r²SCAN run on V2MoO8 [P1, #1], P1 order finished: effective mass of electrons = 1.00 m₀
v2-sregTM run on Na2ScBiSe2S2 [P2/m, #10], +1.5% biaxial strain in the (001) plane, other dimensions held (remark: doubtful) finished: effective mass of electrons = 0.86 m₀
r²SCAN run on InAl2B2Sb4P [Imm2, #44] (remark: doubtful) finished: effective mass of electrons = 0.20 m₀
rVV10 run on C7H10O5 [P21, #4], at 3 GPa (remark: doubtful: two programs disagree under rVV10) finished: effective mass of electrons = 4.04 m₀